orthorhombic nickel monosilicide [Pnma, orthorhombic], MnP-type structure, axes b < a < c, in shear on (001) along [010], other stresses relaxed by DFT-r2SCAN => strain normal to the plane (at 1.4% shear strain) 0.0 %, strain normal to the plane (at 3.5% shear strain) 0.3 %, strain normal to the plane (at 7% shear strain) 1.3 %, strain normal to the plane (at 8.8% shear strain) 2.0 %, strain normal to the plane (at 9.9% shear strain) 2.6 %, strain normal to the plane (at 10.5% shear strain) 3.1 %
corundum (alumina), pair made of a Si-for-Al substitution and a vacant Al site, charge +1, spin 3/2, about C3 symmetry, nucleus: O with 4 Al at 1.85 to 2.03 Å, 2.74 Å from the atom with the most spin, mean of 3 alike by DD-PBE0 on HSE06 geometries (remark: the ground state is unsure) => isotropic ¹⁷O hyperfine coupling a -0.95 MHz, axial ¹⁷O hyperfine coupling b (A∥ = a + 2b) -1.06 MHz, quadrupole coupling eQVzz/h of ¹⁷O 1.93 MHz, net spin on the atom (in its Voronoi cell) 0.017 electrons
mono-H-terminated Si(100)-(2×1) (one H bonded to each dimer atom), etch step (*Si)2(*SiH)SiF + HF(g) → (*Si)2SiF2 + *SiH2 (HF breaking the Si-Si dimer bond), 1.18 nm² cell by rev-vdW-DF2//r²SCAN+rVV10 (remark: not checked against measurements) => adsorption energy before reaction (negative if bound) -0.34 eV, reaction energy (from the separated reactants to the product) -1.43 eV
gaseous Ru(allyl)Br(CO)⁻, doublet, anion of: (allyl)bromo(carbonyl)ruthenium by ωB97X-D3(BJ) => shortest Ru-C distance (center to ligand) 1.845 Å, longest Ru-C distance (center to ligand) 2.227 Å, Ru-Br distance 2.548 Å, Br-Ru-C angle 99 degrees, Br-Ru-allyl angle 132 degrees, C-Ru-allyl angle 129 degrees
the aqueous cleavage of the Ge-Si bond of GeH(GeH3)(SiH3)-SiH3 (a cluster model of SiGe) by F⁻, 3 further explicit waters, etchant at 1 mol/L, direct path with no adduct by ωB97M-V/SMD//B3LYP-D4 (remark: this method missed its lab check; no saddle was found, so a constrained structure stands in for it) => electronic energy of the first transition state relative to the separated reactants (Ge-F forms and Ge-Si breaks) 115.2 kJ/mol, electronic energy of the second transition state relative to the separated reactants (Ge-O forms) 116.1 kJ/mol
gas-phase reaction Al(CH3)ClF → AlClF + CH3 by a collision-limit estimate on PBE0-D3(BJ) with Lindemann falloff (remark: not checked against measurements) => log10 of an upper bound on the rate constant in s⁻¹ (300 °C, in 100 Pa of N2) -13.6
amorphous SiOC (9 at.% C, no H, modeled as Si42C10O64), reaction Si-C + H2 → Si-H + H-C of one molecule with one Si-C bond, at one 1.89 Å bond picked as typical, with the attacked Si bonded to 3 O and 1 C, and the leaving C to 4 Si at angles of 107°, 114° and 117° to the bond by r²SCAN+rVV10 (remark: not checked against measurements; the glass is a bond-switching model) => energy of the molecule beside the bond before it reacts (relative to the free gas and the empty glass) -0.13 eV
interstitial H in amorphous In-Ga oxide (In:Ga = 1:2), 180-atom sample no. 3 by HSE06 + transition-state theory with r²SCAN prefactors (remark: a learned potential made the glass; the activation energy is too high, to judge by measurements) => log10 of the defect's diffusivity in cm²/s (charge +1, at 100 °C) -16.8, log10 of the defect's diffusivity in cm²/s (charge +1, at 200 °C) -13.5, log10 of the defect's diffusivity in cm²/s (charge +1, at 300 °C) -11.3, log10 of the defect's diffusivity in cm²/s (charge +1, at 400 °C) -9.8
gas-phase fragmentation of the InCl2(PH3)⁻ anion to InCl2⁻ and neutral PH3 by ωB97M-V//ωB97X-D3(BJ) (remark: not checked against measurements) => dissociation energy at 0 K 0.16 eV
N-for-O substitution in amorphous In-Ga oxide with 1 In to every 5 Ga, at an O site originally bonded to Ga at 1.84 Å, Ga at 1.84 Å, Ga at 1.92 Å by HSE06 (relaxed in HSE06) (remark: a learned potential made the glass; not checked against measurements, and a related check on crystals missed; one site in one model; includes a lasting rearrangement of the glass) => transition level below conduction band (+1/0) 0.92 eV, transition level above valence band (+1/-1) 2.19 eV, transition level above valence band (+1/0) 2.34 eV
bare TiN(100) slab, reaction [C5H7O2]* + Ru(tmm)(CO)3 → [C5H7O2]Ru(tmm)(CO)2* + CO (Ru(tmm)(CO)3 = tricarbonyl(trimethylenemethane)ruthenium) at a full inhibitor layer of acetylacetone (enol) (bound by Hacac → C5H7O2* + ½ H2; 3.4 per nm²), less one molecule per cell,, 1.78 nm² cell, gas at 10 Pa by transition-state theory on r²SCAN+rVV10 (remark: not checked against measurements; a structure isn't fully relaxed; from a constrained structure, not a true saddle; with estimated vibrations) => log10 of the reaction probability per collision (250 °C) -25.5
wurtzite Al0.75Sc0.25N with La on 8.33% of the cation sites, (0001) film at +1% biaxial strain, one quasi-random Al32Sc12La4N48 cell by r²SCAN+rVV10 (remark: this method missed its lab check) => electromechanical coupling kt² 17.3 %
a shorted capacitor of wurtzite Al0.67Sc0.33N (0001) between Al-ended RuAl(001) electrodes, 8 cation planes thick, ordered alloy with zigzag chains of the rarer cation, CsCl-type RuAl strained to fit the film, abrupt single-domain model by LDA on r²SCAN+rVV10 geometries (remark: not checked against measurements; the electrode is strained by up to 5.5%) => out-of-plane electric field in the film (negative if it opposes the polarization) 0.5 MV/cm
monoclinic (P21/c) HfO2, clamped to the polar phase's (111) plane at -1% biaxial strain, in its own lowest orientation by HSE06 on r²SCAN+rVV10 geometries (remark: not checked against measurements; the monoclinic phase is strongly distorted) => calculated band gap 6.31 eV
amorphous Ta2O5 surface bearing 4.7 OH groups per nm², reaction BuSH → SBu* + H* (by S-H scission; BuSH = butanethiol), 1.27 nm² cell by HSE06-D3(BJ)//r²SCAN+rVV10 (remark: not checked against measurements; one patch of a glass that a learned potential made; the slab has a lower form) => reaction energy (from the separated reactants to the adsorbed products) -0.88 eV
neutral aqueous hydrolysis of Si(SiH3)F2-H (a molecular model of silicon) at the Si–H bond, 3 further explicit waters, in pure water, associative path by r²SCAN-D4/SMD//B3LYP-D4 (remark: this method missed its lab check) => Gibbs energy barrier at 25 °C (largest rise from the reactants or any minimum reached first) 38.8 kJ/mol, log10 of the Eyring rate per bond in s⁻¹ (25 °C, in pure water) 6.0
α-cristobalite SiO2(101) with 4.9 Q³ silanols/nm², S atom (in Cl2HHfS; bonded to H and Hf; accepting an H bond from O) of the adsorbed product of the step O-HfCl3* + H2S → O-HfCl2(SH)* + HCl (earlier: HfCl4 binds at O-H and loses Cl as HCl), coverage 0.61 per nm² by r²SCAN ΔSCF on r²SCAN+rVV10 geometries (remark: its lab check passed, but had no case like this; the product may have lower forms) => core-level S 2p3/2 binding energy (from the vacuum level of the adsorbate-free surface, calibrated to one measured line) 167.97 eV
gaseous Zr(MeCp), name: (methylcyclopentadienyl)zirconium by ωB97X-D3(BJ) (remark: a ground state's spin is unsure) => zero-point energy 3.031 eV
5-layer stack of BN in Ab Bc Ca Bc Cb stacking, sites lettered from the bottom, anions in capitals by HSE06 on r²SCAN+rVV10 geometries (remark: not checked against measurements) => valence band maximum relative to the vacuum above (at K) -6.511 eV, share of the valence band maximum on layer 1 from the bottom 100 %, share of the valence band maximum on layer 2 from the bottom 0.00 %, share of the valence band maximum on layer 3 from the bottom 0.00 %, share of the valence band maximum on layer 4 from the bottom 0.00 %, share of the valence band maximum on layer 5 from the bottom 0.00 %
aqueous cleavage of the P-O bond of [PH(O)2-OCH2CH3]⁻ by acid hydrolysis with H3O⁺, 3 further explicit waters, etchant at 1 mol/L, direct path with no adduct by ωB97M-V/SMD//B3LYP-D4 (remark: this method missed its lab check) => Gibbs energy of the reactant complex relative to the separated reactants (25 °C) 1.3 kJ/mol, Gibbs energy of the transition state relative to the separated reactants (P-O forms, P-O breaks and 2 H transfers, 25 °C) 103.2 kJ/mol, Gibbs energy of the product complex relative to the separated reactants (25 °C) -12.2 kJ/mol
gas-phase reaction SiF3(OiPr) → SiHF3 + Me2CO by CCSD(T)//PBE0-D3(BJ) (remark: not checked against measurements) => activation enthalpy at 298 K (one step) 297.8 kJ/mol
two-atom system of uncharged He and Cd in free space, lowest electronic state found, relative to the separate atoms by scalar-relativistic ωB97M-V (remark: not checked against measurements) => interaction energy (0.7 Å apart) 78.86 eV, interaction energy (0.8 Å apart) 50.82 eV, interaction energy (0.9 Å apart) 33.28 eV, interaction energy (1 Å apart) 22.00 eV, interaction energy (1.1 Å apart) 14.71 eV, interaction energy (1.2 Å apart) 9.995 eV
amorphous InGaZnO4 (cooled at 3 K/ps), O atom (bonded to 2 In, 1 Ga and 1 Zn at 1.93 to 2.22 Å), defect-free, quenched sample 2 by r²SCAN with semicore states (remark: such values missed their lab check; a learned potential made the glass) => quadrupole coupling C_Q of ¹⁷O 2.39 MHz
wurtzite CdSe [P63mc], La on Cd's site, with the pure elements as reservoirs by rev-vdW-DF2 with HSE06 band edges (remark: not checked against measurements) => formation energy with Fermi level in mid gap -2.70 eV, most stable charge with Fermi level in mid gap 1 e
amorphous gallium zinc oxide with an atomic Ga:Zn ratio of 2:1, Zn atom (bonded to 4 O; 3.03 Å from the defect) at an O vacancy (charge +2; the missing O was bonded to 2 Ga and 2 Zn; nearest metals Ga at 1.8 Å, Zn at 2.3 Å, Zn at 2.6 Å, Ga at 2.6 Å and Zn at 3.0 Å) by HSE06 on r²SCAN geometries (remark: such values missed their lab check; a learned potential made the glass; includes a lasting rearrangement of the glass) => quadrupole coupling C_Q of ⁶⁷Zn -21.7 MHz
amorphous Ga2O3, O atom (bonded to 3 Ga; 3.72 Å from the defect) at an O vacancy holding one H (charge +1; as H on metal; the missing O was bonded to 3 Ga; nearest metals Ga at 1.7 Å, Ga at 1.8 Å, Ga at 2.4 Å, Ga at 3.0 Å and Ga at 3.1 Å) by LAK on r²SCAN geometries (remark: such values missed their lab check; a learned potential made the glass; includes a lasting rearrangement of the glass) => quadrupole coupling C_Q of ¹⁷O 4.73 MHz
aluminum nitride, antisite N on the Al sublattice, charge -1, spin 1/2, about Cs symmetry, nucleus: Al with 4 N at 1.87 to 2.06 Å, 3.12 Å from the atom with the most spin, mean of 2 alike by PBEsol on HSE06 geometries => quadrupole coupling eQVzz/h of ²⁷Al 7.77 MHz, net spin on the atom (in its Voronoi cell) 0.016 electrons
β-Si3N4 [P63/m], C on Si's site next to Mg on Si's site, charge 0, atom: C with 3 N at 1.32 to 1.42 Å, part of the defect by DFT-r2SCAN => Bader charge of C (ground state) 1.64 e
reaction Rh(cod)Cp(g) + 13 NH3(g) → Rh(s) + 13 HCN(g) + 43/2 H2(g), cod: 1,5-cyclooctadiene by optB88-vdW//rev-vdW-DF2 (remark: this method missed its lab check, putting depositions too far uphill) => electronic reaction energy 26.33 eV, reaction free energy with each gas at 1 bar (200 °C) 7.99 eV, reaction free energy with each gas at 1 bar (300 °C) 5.20 eV, reaction free energy with each gas at 1 bar (400 °C) 2.36 eV
oxygen atom at a regular site near the amorphous Al2O3/amorphous In3GaZn2O8 interface, 6.8 Å into the amorphous In3GaZn2O8 from interface 1, total charge +1, reaction: O-H → H on another O, sought towards the channel's middle by DFT-HSE06 (remark: one path at one site in one model; the start is hardly a minimum; not checked against measurements) => forward barrier 0.01 eV
In-doped wurtzite GaN with In on 33.3% of cation sites, stress-free, one quasi-random Ga32In16N48 cell, uniform polarization reversal through the layered hexagonal structure by DFT (LDA) (remark: the same calculation in r2SCAN+rVV10 missed its lab check; real films switch at far lower fields) => intrinsic coercive field from the path's steepest slope (forward) 36.9 MV/cm, intrinsic coercive field from the path's steepest slope (backward) 37.3 MV/cm
reconstructed fluorinated monoclinic ZrO2(-111) surface bearing F, after replacement of 0.8 O atoms per nm² with 2 F each, 1.33 nm² cell by HSE06//r²SCAN+rVV10 (remark: a rebuilt layer, which a real surface needn't reach) => shift of the vacuum level from the unmodified surface (against the potential deep in the slab) 0.09 eV